DFT results

compound; symmetry; system; functional; remark; C_Q(⁵³Cr) [MHz]
rutile GeO2; P42/mnm; Cr on Ge's site, charge -1, spin 3/2, about D2h symmetry, nucleus: Cr with 6 O at 1.94 to 1.97 Å, part of the defect and with the most spin; PBEsol on HSE06 geometries; not checked against measurements; 3.88
AlN; -; chromium replacing aluminum, charge +2, spin 1/2, about Cs symmetry, nucleus: Cr with 4 N at 1.79 to 1.81 Å, part of the defect and with the most spin; DD-PBE0 on HSE06 geometries; not checked against measurements; -31.2